{"compound": "AlN (10-10) face with all top aluminum sites singly occupied by NH2 and all top nitrogen sites singly occupied by hydrogen", "system": "surface N atom (bonded to 2 H and Al, and to Hf of the adsorbate; donating an H bond to N; 0.1 Å above the adsorbate-free surface's top heavy atom) beside the adsorbed product of the step N-H* + Hf(NMe2)4 → N-Hf(NMe2)3* + HNMe2, surface coverage 1.08 nm⁻²", "method": "r2SCAN+rVV10", "remark": "the product may have lower forms", "interatomic distance between bonded N and H atoms [Å]": 1.02, "interatomic distance between bonded N and Al atoms [Å]": 1.87, "surface–adsorbate N–Hf bond length [Å]": 2.40, "H···N distance as donor D in D–H···N [Å]": 2.26}
{"compound": "α-cristobalite SiO2(101) surface with 4.9 NH2 groups per nm²", "system": "surface N atom (bonded to 2 H and Si, and to Hf of the adsorbate; 0.1 Å below the adsorbate-free surface's top heavy atom; one of 2 alike) beside the adsorbed product of the step N-H* + HfCl4 → N-HfCl3* + HCl, surface coverage 0.61 nm⁻²", "method": "r2SCAN+rVV10", "remark": "one of several forms of this termination; the surface is metastable, as it has a lower form; the product may have lower forms", "interatomic distance between bonded N and H atoms [Å]": 1.02, "interatomic distance between bonded N and Si atoms [Å]": 1.74, "surface–adsorbate N–Hf bond length [Å]": 2.52}
{"compound": "bare (0001) face of beta-Si3N4", "system": "surface N atom (bonded to H and 2 Si; 0.4 Å below the adsorbate-free surface's top heavy atom) beside reacted SiMe3(NMe2) (split into C4H11NSi (on N and Si), H (on N) and CH3 (on Si)), surface coverage 0.67 nm⁻²", "method": "r2SCAN+rVV10", "remark": "the surface is metastable, as it has a lower form; other products may be lower", "interatomic distance between bonded N and H atoms [Å]": 1.01, "min. N-Si bond distance [Å]": 1.68, "longest N-Si bond distance [Å]": 1.73}
{"compound": "bare monoclinic HfO2(-111)", "system": "N atom (in C3H10NSi; bonded to H and Si, and to Hf of the surface) of reacted SiMe3(NHSiMe3) (split into C3H9Si (on O) and C3H10NSi (on Hf)), coverage 0.76 per nm²", "method": "r2SCAN+rVV10", "remark": "other products may be lower", "interatomic distance between bonded N and H atoms [Å]": 1.02, "interatomic distance between bonded N and Si atoms [Å]": 1.73, "adsorbate–substrate bond distance d(N–Hf) [Å]": 2.10, "height relative to the topmost heavy atom of the surface before adsorption [Å]": 0.8}
{"compound": "orthorhombic disilicon dinitride oxide", "space_group": "Cmc21", "system": "N–H complex (N_O–H_i), defect charge 0, Cs point symmetry", "method": "r²SCAN", "length of the defect's N-H bond [Å]": 1.014, "total spin magnetic moment [μB]": 0}
{"compound": "bare CoSi2(111), ending in a Si-Co-Si trilayer", "system": "N atom (bonded to H and 2 C, and to Si of the surface) of intact adsorbed HNMe2, coverage 0.91 per nm²", "method": "r2SCAN+rVV10", "interatomic distance between bonded N and H atoms [Å]": 1.02, "min. N-C bond distance [Å]": 1.48, "longest N-C bond distance [Å]": 1.49, "adsorbate–substrate bond distance d(N–Si) [Å]": 1.98, "height relative to the topmost heavy atom of the surface before adsorption [Å]": 1.9}